formula  space group  case  functional  remark  result
3C-SiC  F-43m, No. 216  B(C), 3C polytype, charge 0, spin 1/2, about C1 symmetry, nucleus: C with 4 Si at 1.88 to 1.90 Å, 3.14 Å from the atom with the most spin  r2SCAN on HSE06 geometries  in a test radical the isotropic part was over 25% off the all-electron value  isotropic ¹³C hyperfine coupling a 13.1 MHz; axial ¹³C hyperfine coupling b (A∥ = a + 2b) 5.70 MHz
cubic diamond (C)  -  F(C), charge 0, spin 3/2, about C3v symmetry, nucleus: C with 4 C at 1.53 to 1.55 Å, 2.31 Å from the atom with the most spin, mean of 3 alike  DD-PBE0 on HSE06 geometries  a state with opposed spins is lower; not HSE06's ground state  isotropic ¹³C hyperfine coupling a 16.8 MHz; axial ¹³C hyperfine coupling b (A∥ = a + 2b) 1.87 MHz; net spin on the atom (in its Voronoi cell) 0.046 electrons
α-quartz SiO2  -  C(Si)-Sn(Si) pair, charge +1, spin 1/2, about C1 symmetry, nucleus: C with 3 O at 1.26 to 1.29 Å, part of the defect, 2.53 Å from the atom with the most spin  r2SCAN on HSE06 geometries  in a test radical the isotropic part was over 25% off the all-electron value  isotropic ¹³C hyperfine coupling a 0.06 MHz; axial ¹³C hyperfine coupling b (A∥ = a + 2b) 0.99 MHz
monoclinic HfO2  P21/c  C on O's site next to C on O's site, charge +1, spin 1/2, on the O site with 3 Hf at a mean 2.08 Å and the O site with 3 Hf at a mean 2.08 Å, about C1 symmetry, nucleus: C with 1 C at 1.30 Å and 3 Hf at 2.22 to 2.67 Å, part of the defect, 1.3 Å from the atom with the most spin  DD-PBE0 on HSE06 geometries  -  isotropic ¹³C hyperfine coupling a 6.63 MHz; axial ¹³C hyperfine coupling b (A∥ = a + 2b) 24.2 MHz; net spin on the atom (in its Voronoi cell) 0.261 electrons
wurtzite AlN  P6_3mc, No. 186  C(i), charge +3, spin 1/2, about C3v symmetry, nucleus: C with 3 N at 1.46 to 1.47 Å and 3 Al at 2.24 to 2.25 Å, part of the defect and with the most spin  DD-PBE0 on HSE06 geometries  this charge is never the stable one; a lower, rearranged state exists  isotropic ¹³C hyperfine coupling a 275 MHz; axial ¹³C hyperfine coupling b (A∥ = a + 2b) 57.4 MHz; net spin on the atom (in its Voronoi cell) 0.514 electrons
diamond cubic Si  Fd-3m  Al on Si's site next to interstitial C, charge 0, spin 1/2, about C2v symmetry, nucleus: C with 2 Si at 1.82 Å and 1 Al at 1.88 Å, part of the defect and with the most spin  DFT-HSE06  -  isotropic ¹³C hyperfine coupling a 56.5 MHz; axial ¹³C hyperfine coupling b (A∥ = a + 2b) 50.5 MHz; net spin on the atom (in its Voronoi cell) 0.593 electrons; net s spin on the atom (in its PAW sphere) 0.018 electrons; net p spin on the atom (in its PAW sphere) 0.291 electrons
alpha-Al2O3  R-3c  C on Al's site next to a vacancy of Al, charge +3, spin 5/2, about C1 symmetry, nucleus: C with 3 O at 1.28 to 1.29 Å, part of the defect, 6.48 Å from the atom with the most spin  PBEsol on HSE06 geometries  -  isotropic ¹³C hyperfine coupling a -0.06 MHz; axial ¹³C hyperfine coupling b (A∥ = a + 2b) 0.16 MHz; net spin on the atom (in its Voronoi cell) 0.000 electrons